First-principles data

Formula & System & Method & Zero-point energy [eV] \\
\hline
gaseous AlMe(Me-amd) & name: (N,N'-dimethylacetamidinato)(methyl)aluminium & ωB97X-D3(BJ) & 4.575 \\